Calculated properties

According to HSE06@PBE, disodium telluride (Na2Te) (space group Fm-3m) (uniaxial [001] strain of -1%) has a theoretical E_g of 2.8 eV. According to DFT (LDA), LaCuS2 (space group R-3m) has a theoretical minimum direct band gap of 2.311 eV.